| compound | symmetry | method | mean atomic volume [A^3/atom] |
|---|---|---|---|
| rhombohedral cadmium zinc telluride (Cd₆ZnTe₇) | R3m | Stillinger-Weber (force field) | 33 |
| cubic intermetallic AuCu₄Sn | F-43m | PBEsol | 14 |
| tetragonal Au2 Ge1 Mn1 S4 | I-4 | HSE06 | 22 |
| rhombohedral magnesium zinc selenide (MgZn₃Se₄) | R3m | HISS+SOC | 24 |